Simulation summary

sinoite (Si2N2O), point defect Sc_Si, charge -1, atom: O with 1 Si at 1.59 Å and 1 Sc at 1.91 Å, 1.9 Å from the defect
functional: HSE06 ΔSCF on r²SCAN geometries
remark: such values missed their lab check
O 1s core-level shift (CLS) referenced to the ideal bulk crystal: -2.22 eV

indium gallium oxide (amorphous, 2 In per 1 Ga), O atom (neighbours In at 2.08 Å (which has 5 O), In at 2.15 Å (5 O), In at 2.24 Å (6 O)), melt-quench model no. 4, without defects
functional: r²SCAN ΔSCF
remark: not checked against measurements; a learned potential made the glass
XPS chemical shift ΔEb of the O 1s level relative to its mean in the defect-free film: -0.54 eV

β-Si3N4 (10-10) with surface densities of 4.5 nm⁻² for NH2 and 4.5 nm⁻² for NH, O atom (in CHO2; bonded to C; accepting an H bond from N) of the adsorbed product of the step NH2* + HCOOH → O2CH* + NH3, coverage = 0.76/nm2
functional: HSE06 ΔSCF on r²SCAN+rVV10 geometries
remark: not checked against measurements; the product may have lower forms; less sure, as electrons probably drifted into a level that the hole pulls down
chemical shift ΔEb of the oxygen 1s binding energy relative to oxygen bonded to carbon in HCOOH vapour: -2.24 eV

amorphous InGaZnO4 capped with amorphous Al2O3, O atom (bonded to 3 Al at 1.75 to 1.89 Å; 2.7 Å from the defect's centre; 2.6 Å into the amorphous Al2O3 from the interface) at an O vacancy with 2 N in place of 2 O beside it (charge +2; 0.6 Å into the amorphous Al2O3 from the interface) in a stack
functional: PBEsol ΔSCF on HSE06 geometries
remark: atoms' shifts narrowly missed their lab check; one small model of the interface; includes a wider rearrangement of the stack; an unsure alignment; atoms move off their sites
O 1s BE shift vs. the same atom without the defect: 0.32 eV
contribution of initial-state effects to the oxygen 1s XPS shift compared with the same atom without the defect: 0.31 eV
final-state term of ΔEB(O 1s) relative to the same atom in the defect-free model: 0.01 eV

indium zinc oxide (amorphous, 5 In per 1 Zn), O atom (neighbours In at 2.05 Å (which has 4 O), In at 2.15 Å (5 O), In at 2.25 Å (5 O), In at 2.38 Å (6 O); 2.63 Å from the defect) at an O vacancy (charge +2; the missing O was bonded to 2 In and 2 Zn; nearest metals Zn at 2.3 Å, In at 2.4 Å, In at 2.4 Å, Zn at 2.7 Å and In at 3.8 Å)
functional: LAK ΔSCF on r²SCAN geometries
remark: not checked against measurements; a learned potential made the glass; without the cell's charged background, about 0.2 eV higher per unit of positive charge
XPS chemical shift ΔEb of the O 1s level relative to its mean in the defect-free film: 0.69 eV

amorphous form of In2O3, O atom (neighbours In at 2.12 Å (which has 5 O), In at 2.13 Å (5 O), In at 2.16 Å (4 O); 2.64 Å from the defect) at interstitial H (charge -1; as H on metal; nearest metals In at 1.9 Å, In at 2.0 Å, In at 2.8 Å, In at 3.0 Å and In at 3.3 Å)
functional: r²SCAN ΔSCF
remark: not checked against measurements; a learned potential made the glass; usually not the lowest form at this charge; without the cell's charged background, about 0.2 eV higher per unit of positive charge
XPS chemical shift ΔEb of the O 1s level relative to its mean in the defect-free film: -0.60 eV

SiO2(101) (α-cristobalite, single SiOH: 4.9 nm⁻²), O atom (in C2H7O3Si; bonded to H and O; accepting an H bond from O, donating an H bond to O) of the adsorbed product of the step O-SiHMe2* + O3 → O-SiMe2(OOOH)* (earlier: SiH2Me2 binds at O-H and loses H as H2), coverage = 0.61/nm2
functional: PBEsol ΔSCF on r²SCAN+rVV10 geometries
remark: not checked against measurements; the product may have lower forms; less sure, as electrons probably drifted into a level that the hole pulls down
ΔBE(O 1s) vs. O bonded to O in O3(g): -2.47 eV

amorphous InGaZnO4 capped with amorphous HfO2, O atom (bonded to 1 Zn at 2.06 Å and 3 In at 2.12 to 2.18 Å; 5.3 Å from the defect's centre; 4.7 Å into the amorphous InGaZnO4 from the other interface) at an O vacancy (charge +2; 6.3 Å into the amorphous InGaZnO4 from the interface) in a stack
functional: r²SCAN ΔSCF on HSE06 geometries
remark: atoms' shifts narrowly missed their lab check; one small model of the interface; includes a wider rearrangement of the stack; atoms move off their sites
O 1s binding energy shift relative to the average inside the defect-free amorphous InGaZnO4: 0.31 eV

hydroxylated (0001) surface of hexagonal La2O3 with 10.0 OH groups per nm², surface O atom (bonded to 2 H and 2 La; donating an H bond to F, donating an H bond to O; 0.2 Å above the adsorbate-free surface's top heavy atom) beside the adsorbed product of the step O-H* + WF6 → O-WF5* + HF, coverage = 0.83/nm2
functional: HSE06 ΔSCF on r²SCAN+rVV10 geometries
remark: its lab check passed, but had no case like this; one of several forms of this termination; the surface is metastable, as it has a lower form; the substrate's O line converged slowly; the product may have lower forms; a little less sure, as it converged slowly
EB(O 1s) − EB(substrate O 1s): 4.12 eV

Al2O3 on GaN(0001), O atom (bonded to 3 Al at 1.77 to 1.99 Å; 2.5 Å from the defect's centre; 4.2 Å into the amorphous Al2O3 from the interface at the N face (000-1) of GaN) at interstitial H (charge -1; 4.2 Å into the amorphous Al2O3 from the interface at the Ga face (0001) of GaN) in a stack
functional: HSE06 ΔSCF
remark: atoms' shifts narrowly missed their lab check; one small model of the interface; the glass has partly ordered
O 1s binding energy shift relative to the average inside the defect-free amorphous Al2O3: -1.07 eV

SiO2 on the polar faces of GaN, O atom (bonded to 1 H at 0.97 Å, 1 Si at 1.69 Å and 1 Ga at 1.95 Å; bonded to the added H; 2.9 Å into the amorphous SiO2 from the interface at the N face (000-1) of GaN) at interstitial H (charge +1; 3.4 Å into the amorphous SiO2 from the interface at the N face (000-1) of GaN) in a stack
functional: PBEsol ΔSCF on HSE06 geometries
remark: atoms' shifts narrowly missed their lab check; one small model of the interface
O 1s BE shift vs. the same atom without the defect: 3.63 eV
contribution of initial-state effects to the oxygen 1s XPS shift compared with the same atom without the defect: 3.13 eV
final-state term of ΔEB(O 1s) relative to the same atom in the defect-free model: 0.50 eV

gaseous ozone (O3), O atom (bonded to 2 O), isolated molecule
functional: all-electron r²SCAN ΔSCF on r²SCAN+rVV10 geometries
shift in O 1s core ionisation energy relative to oxygen attached to 2 H in H2O gas: 7.33 eV

In-Ga-Zn oxide (amorphous, 3:1:1 metal atomic ratio), O atom (of a hydroxyl; neighbours Zn at 2.09 Å (which has 4 O), In at 2.19 Å (6 O), In at 2.36 Å (6 O); H at 0.987 Å; 0.99 Å from the defect) at interstitial H (charge -1; as a hydroxyl; nearest metals Zn at 2.5 Å, Ga at 2.7 Å, In at 2.7 Å, Zn at 2.7 Å and In at 2.9 Å)
functional: LAK ΔSCF on r²SCAN geometries
remark: a learned potential made the glass; it may ionize in a larger cell; metals trap two of the electrons, and in HSE06 such forms are almost never as stable as charge +1; without the cell's charged background, about 0.2 eV higher per unit of positive charge
XPS chemical shift ΔEb of the O 1s level relative to its mean in the defect-free film: 0.47 eV

amorphous InGaZnO4 capped with amorphous SiO2, O atom (bonded to 2 In at 2.07 to 2.11 Å and 1 W at 2.22 Å; bonded to the added W; 6.0 Å into the amorphous InGaZnO4 from the other interface) at W on Ga's site with added H (charge +4; 6.8 Å into the amorphous InGaZnO4 from the interface) in a stack
functional: PBEsol ΔSCF on HSE06 geometries
remark: atoms' shifts narrowly missed their lab check; one small model of the interface; includes a wider rearrangement of the stack; an unsure alignment
O 1s binding energy shift relative to the average inside the defect-free amorphous InGaZnO4: 0.58 eV
initial-state contribution to the O 1s core-level shift relative to the mean line position inside defect-free amorphous InGaZnO4: 0.64 eV
final-state contribution to the O 1s core-level shift relative to the mean line inside defect-free amorphous InGaZnO4: -0.06 eV

amorphous HfO2 on amorphous InGa3Zn2O8, O atom (bonded to 1 Zn at 1.98 Å and 2 Hf at 1.98 to 2.08 Å; 2.8 Å from the defect's centre; 1.0 Å into the amorphous HfO2 from the interface) at an O vacancy with added 2 F (charge 0; 1.4 Å into the amorphous InGa3Zn2O8 from the interface) in a stack
functional: r²SCAN ΔSCF on HSE06 geometries
remark: atoms' shifts narrowly missed their lab check; one small model of the interface; includes a wider rearrangement of the stack
O 1s BE shift vs. the same atom without the defect: -0.48 eV

amorphous In-Ga-Zn oxide (In:Ga:Zn = 1:1:2), O atom (neighbours Ga at 1.87 Å (which has 4 O), Zn at 2.00 Å (4 O), In at 2.04 Å (4 O); 2.48 Å from the defect) at an O vacancy (charge +2; the missing O was bonded to 1 In, 1 Ga and 1 Zn; nearest metals In at 2.2 Å, Ga at 2.3 Å, Zn at 2.4 Å, Zn at 3.2 Å and Zn at 3.3 Å)
functional: HSE06 ΔSCF on r²SCAN geometries
remark: not checked against measurements; a learned potential made the glass; without the cell's charged background, about 0.2 eV higher per unit of positive charge
XPS chemical shift ΔEb of the O 1s level relative to its mean in the defect-free film: 0.40 eV

Al2O3 on cation-terminated In0.5Ga0.5As(001), O atom (bonded to 3 Al at 1.77 to 1.80 Å; 2.3 Å from the defect's centre; 2.7 Å into the amorphous Al2O3 from the interface) at an O vacancy (charge 0; 1.7 Å into the amorphous Al2O3 from the interface) in a stack
functional: HSE06 ΔSCF
remark: atoms' shifts narrowly missed their lab check; one small model of the interface; the alloy is an ordered stand-in; includes a wider rearrangement of the stack; its carriers may lie in a trap of the stack's own
O 1s binding energy shift relative to the average inside the defect-free amorphous Al2O3: 0.87 eV

HfSiO4 (space group I41/amd, no. 141), Al_Si-Al_Si associate, charge 0, atom: O with 1 O at 1.49 Å, 1 Al at 1.85 Å and 1 Hf at 2.12 Å, 1.9 Å from the defect
functional: HSE06 ΔSCF on r²SCAN geometries
remark: such values missed their lab check
O 1s core-level shift (CLS) referenced to the ideal bulk crystal: 2.69 eV

indium zinc oxide (amorphous, 1 In per 3 Zn), O atom (neighbours Zn at 1.92 Å (which has 3 O), Zn at 1.98 Å (4 O), In at 2.15 Å (6 O); 2.23 Å from the defect) at an O vacancy with one H 3.9 Å away (charge -1; as H on metal; the missing O was bonded to 1 In and 3 Zn; the metals nearest to the vacant site are Zn at 1.5 Å, Zn at 1.7 Å, Zn at 1.8 Å, Zn at 2.6 Å and Zn at 2.9 Å)
functional: HSE06 ΔSCF on r²SCAN geometries
remark: not checked against measurements; a learned potential made the glass; metals trap two of the electrons, and in HSE06 such forms are almost never as stable as charge +1; without the cell's charged background, about 0.2 eV higher per unit of positive charge
XPS chemical shift ΔEb of the O 1s level relative to its mean in the defect-free film: -0.76 eV

amorphous In3GaZn2O8 capped with amorphous HfO2, O atom (bonded to 1 H at 0.99 Å, 1 Zn at 2.17 Å, 1 In at 2.18 Å and 1 Hf at 2.28 Å; bonded to the added H; 0.5 Å into the amorphous In3GaZn2O8 from the interface) at an O vacancy with added 2 H (charge +2; 0.4 Å into the amorphous In3GaZn2O8 from the interface) in a stack
functional: PBEsol ΔSCF on HSE06 geometries
remark: atoms' shifts narrowly missed their lab check; one small model of the interface
O 1s binding energy shift relative to the average inside the defect-free amorphous In3GaZn2O8: 1.85 eV
initial-state contribution to the O 1s core-level shift relative to the mean line position inside defect-free amorphous In3GaZn2O8: 1.30 eV
final-state contribution to the O 1s core-level shift relative to the mean line inside defect-free amorphous In3GaZn2O8: 0.55 eV

amorphous HfO2 on monolayer WSe2, O atom (bonded to 3 Hf at 2.03 to 2.18 Å; 2.7 Å from the defect's centre; 6.3 Å into the amorphous HfO2 from the other interface) at interstitial H (charge -1; 6.6 Å into the amorphous HfO2 from the interface) in a stack
functional: PBEsol ΔSCF on HSE06+D3(BJ) geometries
remark: atoms' shifts narrowly missed their lab check; one small model of the interface; includes a wider rearrangement of the stack
O 1s BE shift vs. the same atom without the defect: -0.09 eV
contribution of initial-state effects to the oxygen 1s XPS shift compared with the same atom without the defect: -0.07 eV
final-state term of ΔEB(O 1s) relative to the same atom in the defect-free model: -0.02 eV

indium gallium oxide (amorphous, 1 In per 2 Ga), O atom (neighbours Ga at 1.80 Å (which has 4 O), Ga at 1.86 Å (5 O), In at 2.33 Å (6 O); 2.6 Å from the defect) at an O vacancy (charge 0; the missing O was bonded to 3 Ga; nearest metals Ga at 1.6 Å, Ga at 2.0 Å, Ga at 2.1 Å, In at 3.3 Å and Ga at 3.4 Å)
functional: r²SCAN ΔSCF
remark: not checked against measurements; a learned potential made the glass; includes a lasting rearrangement of the glass
XPS chemical shift ΔEb of the O 1s level relative to its mean in the defect-free film: -0.32 eV

In-Ga-Zn oxide (amorphous, 1:3:2 metal atomic ratio), O atom (neighbours Ga at 1.84 Å (which has 4 O), Ga at 1.90 Å (5 O), In at 2.11 Å (5 O); 2.9 Å from the defect) at an O vacancy (charge +2; the missing O was bonded to 2 Ga and 1 Zn; nearest metals Ga at 1.9 Å, Zn at 2.6 Å, Ga at 2.6 Å, Ga at 3.3 Å and Zn at 3.4 Å)
functional: HSE06 ΔSCF on r²SCAN geometries
remark: not checked against measurements; a learned potential made the glass; without the cell's charged background, about 0.2 eV higher per unit of positive charge
XPS chemical shift ΔEb of the O 1s level relative to its mean in the defect-free film: 0.12 eV

indium zinc oxide (amorphous, 1 In per 5 Zn), O atom (of a hydroxyl; neighbours Zn at 2.04 Å (which has 4 O), Zn at 2.13 Å (4 O), Zn at 2.17 Å (5 O); H at 0.975 Å; 0.97 Å from the defect) at interstitial H (charge +1; as a hydroxyl; nearest metals Zn at 2.4 Å, Zn at 2.4 Å, Zn at 2.5 Å, Zn at 2.8 Å and Zn at 2.8 Å)
functional: r²SCAN ΔSCF
remark: a learned potential made the glass; without the cell's charged background, about 0.2 eV higher per unit of positive charge
XPS chemical shift ΔEb of the O 1s level relative to its mean in the defect-free film: 1.64 eV